First-principles data

## monoclinic HfO2 in P21/c, Nb on Hf's site next to Si on Hf's site, net spin 1 μB at charge 0 and 2 μB at charge -1, in a metastable form at charge 0
HISS results
remark: such values missed their lab check
E_em^vert (e⁻ capture, initial q = 0): 0.75 eV
vertical absorption energy for exciting an electron from the defect at charge -1 to the conduction band: 2.71 eV